amorphous In-Ga-Zn oxide (In:Ga:Zn = 1:1:4), O atom (bonded to 3 Zn at 1.88 to 1.91 Å), defect-free, quenched sample 2
functional: LAK on r2SCAN geometries
remark: such values missed their lab check; a learned potential made the glass
quadrupole coupling C_Q of ¹⁷O: 3.67 MHz

a-In–Ga–Zn–O with cation ratio In:Ga:Zn = 1:3:2, O atom (bonded to 2 Ga and 1 Zn; 3.04 Å from the defect) at an O vacancy holding two H (charge 0; as two H on metals; the missing O was bonded to 2 Ga and 1 Zn; nearest metals Ga at 1.7 Å, Zn at 2.0 Å, Ga at 2.0 Å, Ga at 3.1 Å and In at 3.4 Å)
functional: LAK on r2SCAN geometries
remark: such values missed their lab check; a learned potential made the glass
quadrupole coupling C_Q of ¹⁷O: 5.28 MHz

amorphous InGaZnO₄ quenched at 270 K/ps, O atom (bonded to 2 In, 1 Ga and 1 Zn; 3.70 Å from the defect) at interstitial H (charge +1; as a hydroxyl; nearest metals Ga at 2.3 Å, Ga at 2.7 Å, Zn at 2.7 Å, In at 2.8 Å and Zn at 3.0 Å)
functional: r2SCAN
remark: such values missed their lab check; a learned potential made the glass
quadrupole coupling C_Q of ¹⁷O: -1.53 MHz
field-gradient asymmetry η: 0.63

amorphous In-Ga oxide (In:Ga = 1:1), O atom (bonded to 2 In and 1 Ga; to 3 In and 1 Ga without the defect; 2.35 Å from the defect) at an O vacancy (charge +2; the missing O was bonded to 3 In and 1 Ga; nearest metals Ga at 2.0 Å, In at 2.3 Å, In at 2.5 Å, In at 2.7 Å and In at 3.3 Å)
functional: r2SCAN
remark: such values missed their lab check; a learned potential made the glass
quadrupole coupling C_Q of ¹⁷O: 5.17 MHz
field-gradient asymmetry η: 0.30

a-In–Ga–Zn–O with cation ratio In:Ga:Zn = 3:1:2, O atom (bonded to 3 In and 1 Zn; 2.97 Å from the defect) at an O vacancy (charge +2; the missing O was bonded to 2 In and 1 Ga; nearest metals Ga at 2.4 Å, In at 2.6 Å, Ga at 3.2 Å, In at 3.3 Å and Zn at 3.4 Å)
functional: LAK on r2SCAN geometries
remark: such values missed their lab check; a learned potential made the glass
quadrupole coupling C_Q of ¹⁷O: -2.63 MHz

a-In–Ga–Zn–O with cation ratio In:Ga:Zn = 2:2:1, O atom (bonded to 2 In and 1 Ga at 1.81 to 2.21 Å), pristine, quenched model 6
functional: HSE06 on r2SCAN geometries
remark: such values missed their lab check; a learned potential made the glass
quadrupole coupling C_Q of ¹⁷O: 5.26 MHz

amorphous In-Ga-Zn oxide (In:Ga:Zn = 2:3:1), O atom (bonded to 1 In, 2 Ga and 1 Zn; 3.96 Å from the defect) at an O vacancy holding two H (charge +2; as one H on metal and a hydroxyl; the missing O was bonded to 2 In, 1 Ga and 1 Zn; nearest metals Ga at 1.8 Å, In at 2.2 Å, Zn at 2.5 Å, In at 2.5 Å and In at 3.6 Å)
functional: HSE06 on r2SCAN geometries
remark: such values missed their lab check; a learned potential made the glass
quadrupole coupling C_Q of ¹⁷O: 3.27 MHz

amorphous Ga₂O₃ (a-Ga₂O₃), O atom (neighbours Ga at 1.96 Å (which has 5 O), Ga at 1.97 Å (5 O), Ga at 2.01 Å (6 O); 2.62 Å from the defect) at interstitial H (charge -1; as H on metal; nearest metals Ga at 1.5 Å, Ga at 3.0 Å, Ga at 3.1 Å, Ga at 3.1 Å and Ga at 3.2 Å)
functional: r2SCAN
remark: such values missed their lab check; a learned potential made the glass; usually not the lowest form at this charge
quadrupole coupling C_Q of ¹⁷O: 4.80 MHz
field-gradient asymmetry η: 0.32

amorphous indium zinc oxide with an atomic In:Zn ratio of 1:1, O atom (neighbours Zn at 1.85 Å (which has 4 O), In at 2.13 Å (6 O), In at 2.19 Å (6 O); 3.82 Å from the defect) at an O vacancy (charge 0; the missing O was bonded to 4 In; nearest metals In at 1.7 Å, In at 2.2 Å, In at 2.3 Å, In at 2.6 Å and Zn at 3.1 Å)
functional: r2SCAN
remark: such values missed their lab check; a learned potential made the glass; includes a lasting rearrangement of the glass
quadrupole coupling C_Q of ¹⁷O: 2.38 MHz
field-gradient asymmetry η: 0.42

a-In–Ga–Zn–O with cation ratio In:Ga:Zn = 1:2:1, O atom (bonded to 2 In, 1 Ga and 1 Zn; 3.27 Å from the defect) at interstitial H (charge -1; as a hydroxyl; nearest metals Zn at 2.4 Å, Ga at 2.5 Å, Zn at 2.6 Å, Ga at 2.7 Å and Zn at 2.7 Å)
functional: HSE06 on r2SCAN geometries
remark: such values missed their lab check; a learned potential made the glass; it may ionize in a larger cell; metals trap two of the electrons, and in HSE06 such forms are almost never as stable as charge +1; the sign means little, as η is near 1
quadrupole coupling C_Q of ¹⁷O: 2.97 MHz

a-In–Ga–Zn–O with cation ratio In:Ga:Zn = 5:1:6, O atom (bonded to 3 In and 1 Zn at 2.14 to 2.25 Å), pristine, quenched model 2
functional: HSE06 on r2SCAN geometries
remark: such values missed their lab check; a learned potential made the glass; the sign means little, as η is near 1
quadrupole coupling C_Q of ¹⁷O: -1.86 MHz

a-In–Ga–Zn–O with cation ratio In:Ga:Zn = 1:1:2, O atom (bonded to 1 In, 1 Ga and 2 Zn; 3.45 Å from the defect) at interstitial H (charge -1; as a hydroxyl; nearest metals Zn at 2.4 Å, Zn at 2.5 Å, In at 2.7 Å, Zn at 2.8 Å and Zn at 3.3 Å)
functional: r2SCAN
remark: such values missed their lab check; a learned potential made the glass; metals trap two of the electrons, and in HSE06 such forms are almost never as stable as charge +1; includes a lasting rearrangement of the glass
quadrupole coupling C_Q of ¹⁷O: 2.86 MHz
field-gradient asymmetry η: 0.48

a-In–Ga–Zn–O with cation ratio In:Ga:Zn = 3:2:1, O atom (bonded to 1 In, 1 Ga and 1 Zn; 3.24 Å from the defect) at an O vacancy (charge +2; the missing O was bonded to 4 In; nearest metals In at 2.4 Å, In at 2.6 Å, In at 2.6 Å, In at 2.7 Å and Ga at 3.8 Å)
functional: HSE06 on r2SCAN geometries
remark: such values missed their lab check; a learned potential made the glass
quadrupole coupling C_Q of ¹⁷O: 4.39 MHz

amorphous In-Ga-Zn oxide (In:Ga:Zn = 1:3:6), O atom (bonded to 1 In and 2 Ga at 1.82 to 2.13 Å), defect-free, quenched sample 4
functional: LAK on r2SCAN geometries
remark: such values missed their lab check; a learned potential made the glass
quadrupole coupling C_Q of ¹⁷O: 4.46 MHz

a-In–Ga–Zn–O with cation ratio In:Ga:Zn = 3:1:1, O atom (bonded to 1 In, 1 Ga and 1 Zn; 3.88 Å from the defect) at an O vacancy (charge +2; the missing O was bonded to 2 In and 2 Zn; nearest metals Zn at 2.2 Å, Zn at 2.7 Å, In at 2.9 Å, Ga at 3.1 Å and Ga at 3.1 Å)
functional: r2SCAN
remark: such values missed their lab check; a learned potential made the glass; the sign means little, as η is near 1
quadrupole coupling C_Q of ¹⁷O: -3.47 MHz
field-gradient asymmetry η: 1

amorphous In-Ga oxide (In:Ga = 2:1), O atom (bonded to 3 In and 1 Ga; 3.05 Å from the defect) at an O vacancy holding one H (charge +1; as H on metal; the missing O was bonded to 3 In and 1 Ga; nearest metals In at 2.1 Å, Ga at 2.1 Å, In at 2.4 Å, In at 2.6 Å and In at 3.3 Å)
functional: LAK on r2SCAN geometries
remark: such values missed their lab check; a learned potential made the glass
quadrupole coupling C_Q of ¹⁷O: 1.97 MHz